ZnIrSc<sub>3</sub> [Cmcm] was studied in DFT-r2SCAN, where its mean Bader charge (Sc) equals 1.33 e, its mean Bader charge (Ir) equals -2.81 e and its mean Bader charge (Zn) equals -1.18 e.